Simulation summary

r2SCAN meta-GGA predicts that Gd4Zr3O12 in P-1 (at 300 K) has a cubic-to-harmonic force ratio in percent at classical thermal displacements of 14, a four-phonon scattering as a percentage of all scattering of heat-carrying phonons of 12 and a Wigner coherence term as a percentage of total κ_L of 23.
r2SCAN meta-GGA gives La3Al5O12 in Ia-3d (temp. 300 K) a cubic-to-harmonic force ratio in percent at classical thermal displacements of 13, a four-phonon scattering as a percentage of all scattering of heat-carrying phonons of 3 and a Wigner coherence term as a percentage of total κ_L of 12.